Crystal, Symmetry, Functional, Remark, Result
Nb3Au(100) on top of PbTe(100), -, r2SCAN+rVV10, -, shortest distance across 2.77 Å; interface dipole 0.429 eV
SnO/HfS2 vdW heterojunction, -, r2SCAN+rVV10 with HSE06 band edges, -, electron barrier from the lower sheet into the upper 2.59 eV
GeS(100)/SiSe2(100) junction, -, r2SCAN+rVV10 with HSE06 band edges, -, valence offset (film less substrate) 1.14 eV; conduction offset (film less substrate) 0.172 eV
NdAlO3(10-14) on top of CdZnTe2(100) [zincblende (110)], -, r2SCAN+rVV10, -, work of separation 0.772 J/m²; shortest distance across 1.96 Å; interface dipole -0.648 eV
CuAl2(211) on top of c-BN(110), -, r2SCAN+rVV10, this method failed a lab check: work of separation, work of separation 1.37 J/m²
Sn/a-HfO2 stack, -, r2SCAN, a learned potential made the glass; this method failed a lab check: effective work function on HfO₂, effective work function 4.20 eV
"β-Al0.75In0.25GaO3/β-Ga2O3 heterojunction, pseudomorphic on β-Al0.25Ga1.75O3(−201)", -, a dielectric-dependent hybrid with spin–orbit coupling, -, electron barrier from the first layer into the second -0.518 eV; computed first layer's gap 5.57 eV; computed second layer's gap 5.12 eV
Ag2SiS3(001)/BaSnO3(100) junction, -, r2SCAN+rVV10 with HSE06 band edges, -, valence offset (film less substrate) 1.36 eV; conduction offset (film less substrate) 1.28 eV
LaOBr/PtSTe vdW heterojunction, -, r2SCAN+rVV10 with HSE06 band edges, -, electron barrier from the lower sheet into the upper 1.32 eV
BeO(10−10)–Pb(001) interface, -, r2SCAN+rVV10, this method failed a lab check: a work of adhesion's change between two substrates, work of separation 0.350 J/m²; work of adhesion (at most twice the metal's surface energy) 0.351 J/m²; contact angle 104 degrees
Fm-3m Pt(100) on P63mc GaN(10-10), -, r2SCAN+rVV10, this method failed a lab check: work of separation, work of separation 2.95 J/m²
SrHfO3(001)–NiAl(110) interface, -, r2SCAN+rVV10 with HSE06 band edges, -, electron barrier 1.90 eV
tetragonal PbTiO3(100) on top of tetragonal BaTiO3(100), -, r2SCAN+rVV10, -, work of separation 2.63 J/m²; shortest distance across 1.99 Å; interface dipole 3.14 eV
Imma NiFe2O4(100) [spinel (110)] on P4mm BaTiO3(110), -, r2SCAN+rVV10, -, work of separation 2.66 J/m²; shortest distance across 1.88 Å; interface dipole 0.933 eV
HfS2(0001)/CuScO2(10-10) junction, -, r2SCAN+rVV10 with HSE06 band edges, -, valence offset (film less substrate) -1.03 eV; conduction offset (film less substrate) -2.84 eV
MoB(001) on top of Ru(10-10), -, r2SCAN+rVV10, -, work of separation 5.28 J/m²; shortest distance across 1.97 Å; contact potential -0.175 eV
δ-NbN(100) on top of CaPtO3(011), -, r2SCAN+rVV10, -, shortest distance across 2.01 Å; interface dipole -2.08 eV
NaTaO3(010)–TiN(001) interface, -, r2SCAN+rVV10, -, spacing 2.13 Å
monoclinic TaNbO2N2, P21, r2SCAN, -, volume 10.7 Å³ per atom
Pm-3m RuAl(100) on I4/mmm CaO2(001), -, r2SCAN+rVV10, this method failed a lab check: work of separation, work of separation 6.16 J/m²
Ru2Si on CdS(000-1), -, r2SCAN with HSE06 band edges, this method failed a lab check: a barrier's change between two contacts on one III–V crystal; this method failed a lab check: a barrier's change between two nitrides or other such compounds on Si or Ge, electron barrier 1.04 eV; hole barrier 1.13 eV
Rb2Te(110)/AgCuS(010) junction, -, r2SCAN+rVV10 with HSE06 band edges, -, valence offset (film less substrate) -0.599 eV; conduction offset (film less substrate) 0.793 eV
tetragonal YSi2(001) on top of CuAlSe2(110), -, r2SCAN+rVV10, this method failed a lab check: work of separation, work of separation 0.835 J/m²
SrBiO3(010)/AlAs(100) junction, -, r2SCAN+rVV10 with HSE06 band edges, -, valence offset (film less substrate) -0.401 eV; conduction offset (film less substrate) -1.29 eV
LiNbO2(0001) on top of K2Te(111), -, r2SCAN+rVV10, -, work of separation 0.906 J/m²; shortest distance across 2.66 Å; interface dipole 0.0961 eV
SrP(10-10)/Bi2O2Se(103) junction, -, r2SCAN+rVV10 with HSE06 band edges, -, valence offset (film less substrate) 1.05 eV; conduction offset (film less substrate) 1.24 eV
TiN(001) on SrHfO3(001) (orthorhombic perovskite structure), -, r2SCAN+rVV10, this method failed a lab check: a work of adhesion's change between two substrates, work of separation 1.08 J/m²; work of adhesion (at most twice the metal's surface energy) 1.08 J/m²; contact angle 113 degrees
TiSi2(010) (Fddd) on top of AlSb(110), -, r2SCAN+rVV10, -, shortest distance across 2.44 Å; interface dipole 0.114 eV
BaO2H2(001) on top of Xe(111), -, r2SCAN+rVV10, -, work of separation 0.175 J/m²; shortest distance across 3.43 Å; interface dipole 0.0192 eV
cubic strontium titanium trioxide, Pm-3m, r2SCAN, -, energy given off on taking up solid Mg 0.57 eV per Mg atom; mass that the first step takes up as Mg 5.0 %
"In(110) on top of VB2(10-12), lattice match 4", -, r2SCAN+rVV10, -, work of separation 2.44 J/m²; shortest distance across 2.63 Å; contact potential 0.278 eV
Zr3GaN, Cmcm, r2SCAN, -, work of adhesion to Cu(001) by r2SCAN 2.80 J/m²; wetting ratio with Cu(001) by r2SCAN 0.80